{"formula": "interstitial N near the interface of amorphous Al2O3 on amorphous InGaZnO4", "case": "1.1 Å into the amorphous InGaZnO4 from interface 1, bonded to 1 Ga + 2 O at charge +3, bonded to 1 Al + 1 Ga + 1 O + 1 Zn at charge -1", "xc": "HSE", "remark": "one site in one model; a lower electronic state wasn't relaxed; this method missed its lab check", "effective correlation energy U (charge +1) [eV]": 0.48, "effective correlation energy U (charge 0) [eV]": 0.32}
{"formula": "H_i close to the Si(001)–HfSiO4 boundary", "case": "0.1 Å into the amorphous HfSiO4 from interface 2, the lower (001) face of Si against HfSiO4, bonded to 2 Si at charge +1, bonded to 1 Si at charge -1", "xc": "HISS", "remark": "one site in one model; the same calculation in HSE06 missed its lab check", "effective correlation energy U (charge 0) [eV]": 0.13}
{"formula": "C_i near SiO2/4H-SiC on the polar (0001) and (0001̄) faces (model 3)", "case": "3.6 Å into the 4H-SiC from interface 2, the C face, (000-1), of 4H-SiC against SiO2, bonded to 1 C + 3 Si at charge +2, bonded to 1 C + 3 Si at charge -2", "xc": "HSE", "remark": "one site in one model; includes a wider rearrangement of the stack; its depth differs with its charge; this method missed its lab check", "effective correlation energy U (charge 0) [eV]": 0.13}
{"formula": "In-site Mg near the a-HfO2/a-In3GaZn2O8 interface", "case": "site in the amorphous In3GaZn2O8 film, 1.1 Å off interface 2, CN = 6 (O)", "xc": "r²SCAN", "remark": "one site in one model; involves a charge at which the stack's own anions bond to each other; not converged with the cell's size; the same calculation in HSE06 missed its lab check", "effective correlation energy U (charge 0) [eV]": -0.39}
{"formula": "Hf-site Ga near the a-HfO2/a-InGaZn4O7 interface", "case": "site in the amorphous HfO2 film, 1.2 Å off interface 2, CN = 6 (O)", "xc": "HISS", "remark": "one site in one model; involves a charge at which the stack's own anions bond to each other; not converged with the cell's size; the same calculation in HSE06 missed its lab check", "effective correlation energy U (charge 0) [eV]": -0.45}
{"formula": "near-interface Ga_As in the pseudomorphic In0.5Ga0.5As/InP(001) heterostructure", "case": "6.7 Å from interface 1 on the In0.5Ga0.5As side, at a site with 2 Ga and 2 In nearest neighbours", "xc": "r²SCAN", "remark": "one site in one model; the same calculation in HSE06 missed its lab check", "effective correlation energy U (charge -1) [eV]": 0.33}
{"formula": "oxygen vacancy (V_O) close to the interface between amorphous ZrO2 and amorphous SiO2", "case": "site in the amorphous ZrO2 film, 5.7 Å off interface 2, CN = 3 (Zr)", "xc": "HISS", "remark": "one site in one model; the same calculation in HSE06 missed its lab check", "effective correlation energy U (charge 0) [eV]": 1.25, "effective correlation energy U (charge -1) [eV]": 0.16}
{"formula": "gallium vacancy in the vicinity of the interface between a pseudomorphic Al0.25Ga0.75N layer and GaN(0001)", "case": "d = 1.6 Å from interface 1 into Al0.25Ga0.75N, the Ga face (0001) of GaN against Al0.25Ga0.75N, 4-fold N coordination", "xc": "TASK", "remark": "one site in one model; the defect moves or rebonds away from this site; a broken-symmetry spin state; the same calculation in HSE06 missed its lab check", "effective correlation energy U (charge +2) [eV]": -0.58, "effective correlation energy U (charge +1) [eV]": 0.12}